PBEsol on r²SCAN+rVV10 geometries gives a short-circuited TiN(111)/Hf0.5Zr0.5O2(001)/TiN(111) capacitor with a polar Pca2_1 film and Ti-terminated electrodes (8 cation planes thick, ordered alloy, rock-salt TiN strained to fit the film, abrupt single-domain model, polarization counted from cubic fluorite, with 1/2 O added for each outermost cation at its top interface, polarized away from the top interface) (remark: not checked against measurements; the film became distorted at an interface; the reference film became distorted at an interface) an n-type Schottky barrier shift at the top interface with respect to the stoichiometric case of -0.14 eV. r²SCAN+rVV10 gives a shorted metal-ferroelectric-metal structure of Pca2_1 Hf0.5Zr0.5O2(001) with Mo(110) as top and bottom electrodes (8 cation planes thick, ordered alloy, bcc Mo strained to fit the film, abrupt single-domain model, polarization counted from cubic fluorite, with 1/2 N added for each outermost cation at its top interface, polarized away from the top interface) (remark: not checked against measurements) an n-type Schottky barrier shift at the top interface with respect to the stoichiometric case of -0.12 eV.